r²SCAN+rVV10 gives Zr(NEtMe)4 adsorbed on α-quartz SiO2(0001) with 9.7 geminal silanols per nm² (molecular adsorbate, areal density 0.70 nm⁻²) (remark: at best metastable, as a reacted form is lower in r2SCAN+rVV10) an E_def,surf of 0.01 eV, an adsorbate distortion energy of 0.09 eV, an adsorbate-surface interaction energy relative to the deformed fragments of -0.92 eV and an E_c^nl contribution to E_ads of -0.66 eV.

RPBE//rev-vdW-DF2 predicts that the reaction WCl6* + SiH3* → WCl5* + SiH3Cl* on Si-terminated tetragonal WSi2(112) (remark: this method puts whole depositions too far uphill) has a surface reaction energy ΔE, each adsorbate in its own cell of 0.21 eV.

r²SCAN+rVV10 gives Br₂ precursor or reactant on an unpassivated cubic TaN (100) surface, distorted (coverage 0.65 per nm², reacted: split into 2 × Br (on Ta), 1 Br-Br bond opened) (remark: this method missed its lab check; the thin slab distorts; the surface is metastable, as it has a lower form) a reactive adsorption energy relative to the gas-phase molecule (negative = exothermic) of -5.74 eV.

r²SCAN + defect scattering theory predicts that Au on a lattice site (Au_Mo) in cubic Mo (molybdenum) (Im3̄m, no. 229) has a specific residual resistivity (dilute limit) of 7.06 μΩ cm per at.%.